Calculated properties

1. Cd3ZnSe3Te in Cm, +0.75% uniaxial strain along [100]: Stillinger-Weber (force field) minimum optical phonon frequency ω<sub>min</sub> at the Γ point (imaginary modes negative) 65.46 1/cm
2. MgCdHg<sub>2</sub>Se<sub>4</sub> in #121, [100] axis strained uniaxially by -1.6%: DFT-r2SCAN minimum optical phonon frequency ω<sub>min</sub> at the Γ point (imaginary modes negative) 21.85 1/cm
3. HfPdAgAl in F-43m, at 5 GPa: DFT (LDA) minimum optical phonon frequency ω<sub>min</sub> at the Γ point (imaginary modes negative) 111.0 1/cm
4. K2AuH5 in I4mm: DFT-PBEsol minimum optical phonon frequency ω<sub>min</sub> at the Γ point (imaginary modes negative) 86.33 1/cm, average electronic part of the relative permittivity 3.457, static refractive index n(0) averaged over directions 1.859
5. MnPb in #198: DFT-r2SCAN minimum optical phonon frequency ω<sub>min</sub> at the Γ point (imaginary modes negative) 20.11 1/cm
6. LiLa<sub>2</sub>CuO<sub>2</sub>Se<sub>2</sub> in #115: DFT-r2SCAN minimum optical phonon frequency ω<sub>min</sub> at the Γ point (imaginary modes negative) 65.37 1/cm, average electronic part of the relative permittivity 6.178, static refractive index n(0) averaged over directions 2.486, optical anisotropy Δn (n<sub>e</sub> − n<sub>o</sub>) -0.122
7. WMo3SSe7 in P3m1, at 6 GPa: GFN1-xTB (tight binding) minimum optical phonon frequency ω<sub>min</sub> at the Γ point (imaginary modes negative) 25.61 1/cm
8. InAl2As2Sb in Pm, on the lattice of GaAl2As2Sb: DFT-HSE06 minimum optical phonon frequency ω<sub>min</sub> at the Γ point (imaginary modes negative) 25.38 1/cm
9. Zr2TiCo6Sn3 in Immm: DFT-PBEsol minimum optical phonon frequency ω<sub>min</sub> at the Γ point (imaginary modes negative) 97.64 1/cm
10. HfMoSi<sub>4</sub>C<sub>6</sub> in #25: DFT-PBEsol minimum optical phonon frequency ω<sub>min</sub> at the Γ point (imaginary modes negative) 56.96 1/cm
11. tetragonal AsCsP2Zn4 in P4/mmm: DFT-PBEsol minimum optical phonon frequency ω<sub>min</sub> at the Γ point (imaginary modes negative) -90.70 1/cm
12. GeSn3O8 in Pmmm: DFT-PBEsol minimum optical phonon frequency ω<sub>min</sub> at the Γ point (imaginary modes negative) 84.55 1/cm, mean phonon thermal conductivity κ<sub>ph</sub> at a temperature of 300 K 18.33 W m-1 K-1, average lattice thermal conductivity of the isotopically pure crystal at 300 K 18.85 W m-1 K-1
13. MgRu<sub>2</sub>Al<sub>3</sub> in #123: PET-OMAD-S (machine-learned potential) minimum optical phonon frequency ω<sub>min</sub> at the Γ point (imaginary modes negative) 111.1 1/cm
14. Zn<sub>6</sub>SeTe<sub>5</sub> in #115: DFT-r2SCAN minimum optical phonon frequency ω<sub>min</sub> at the Γ point (imaginary modes negative) 39.37 1/cm
15. Mg5ZnO6 in P-3m1: DFT-PBEsol minimum optical phonon frequency ω<sub>min</sub> at the Γ point (imaginary modes negative) 98.27 1/cm, mean phonon thermal conductivity κ<sub>ph</sub> at a temperature of 300 K 13.79 W m-1 K-1, κ<sub>L</sub> (⊥ c, 300 K) 16.70 W m-1 K-1, c-axis κ<sub>lat</sub> at 300 K 7.979 W m-1 K-1, average lattice thermal conductivity of the isotopically pure crystal at 300 K 14.54 W m-1 K-1
16. LaRhGa<sub>6</sub> in #123: DFT-PBEsol minimum optical phonon frequency ω<sub>min</sub> at the Γ point (imaginary modes negative) 62.15 1/cm, phonon contribution to the basal-plane electrical resistivity at 300 K 17.61 micro-ohm cm, c-axis resistivity due to electron-phonon scattering at 300 K 29.42 micro-ohm cm, total EPC strength λ 0.442, mean free path of electrons at 300 K 7.932 nm
17. NiAs-type AuSn, [0001] axis strained uniaxially by -1%: rev-vdW-DF2 minimum optical phonon frequency ω<sub>min</sub> at the Γ point (imaginary modes negative) 46.61 1/cm
18. In<sub>3</sub>Ga<sub>3</sub>Sb<sub>2</sub>P<sub>4</sub> in #8, biaxially strained by +1.6% in the (001) plane: DFT-r2SCAN minimum optical phonon frequency ω<sub>min</sub> at the Γ point (imaginary modes negative) 37.72 1/cm
19. CrIr<sub>5</sub> in #65, cell parameters taken from CrCu<sub>5</sub>: MACE-MPA-0 (machine-learned potential) minimum optical phonon frequency ω<sub>min</sub> at the Γ point (imaginary modes negative) 141.7 1/cm
20. Rb<sub>2</sub>ScGaBr<sub>6</sub> in #148: vdW-DF3-opt1 minimum optical phonon frequency ω<sub>min</sub> at the Γ point (imaginary modes negative) 15.37 1/cm
21. NaPN<sub>2</sub> in #122, cell parameters taken from CuPN<sub>2</sub>: DFT-r2SCAN minimum optical phonon frequency ω<sub>min</sub> at the Γ point (imaginary modes negative) 182.6 1/cm, average electronic part of the relative permittivity 3.721, static refractive index n(0) averaged over directions 1.929, optical anisotropy Δn (n<sub>e</sub> − n<sub>o</sub>) 0.099
22. As<sub>2</sub>OS<sub>2</sub> in #36: MACE-MPA-0+D3(BJ) (machine-learned potential) minimum optical phonon frequency ω<sub>min</sub> at the Γ point (imaginary modes negative) -28.45 1/cm
23. Be<sub>2</sub>Cd<sub>2</sub>STe<sub>3</sub> in #115: MACE-MPA-0 (machine-learned potential) minimum optical phonon frequency ω<sub>min</sub> at the Γ point (imaginary modes negative) 22.37 1/cm
24. ordered HgSe<sub>0.25</sub>Te<sub>0.75</sub> in #156: DFT-PBEsol minimum optical phonon frequency ω<sub>min</sub> at the Γ point (imaginary modes negative) 17.40 1/cm